First-principles data

Ti6AgSb2 (P-62m) | r²SCAN | net magnetic moment μ: 0.0 μB per atom
Pd8Au2As (P4/mmm) | r²SCAN | real part of the relative permittivity at 633 nm: -6.4 | imaginary part of the dielectric function at 633 nm: 19
Y2IrSn (P4/mmm) | r²SCAN | average Bader volume of Y: 15.7 Å³ | average Bader volume of Ir: 28.3 Å³ | average Bader volume of Sn: 33.9 Å³
Rb3KMg2Cl8 (P-3m1) | r2SCAN+rVV10 | electron effective mass m*: 0.46 m_0
SiAs2Te4 (R-3m) | r2SCAN+rVV10 | elastic modulus c11: 106 GPa | elastic modulus c12: 21.5 GPa | elastic modulus c13: 23.7 GPa | elastic modulus c33: 43.0 GPa | elastic modulus c44: 30.9 GPa | elastic modulus c14: 14.5 GPa
LaAgSi (P6_3mc) | r²SCAN | ρλ product along the least favorable axis: 192 ×10⁻¹⁶ Ω m²
Ba2MgAu4Ga3 (P-4m2) | r²SCAN | color coordinate L*: 84 | CIE 1976 a* coordinate: -2 | b*: 2 | C* (CIELAB color): 3
YNi4Sn2 (I4/mcm) | r²SCAN | density of states at the Fermi level: 0.59 per eV per atom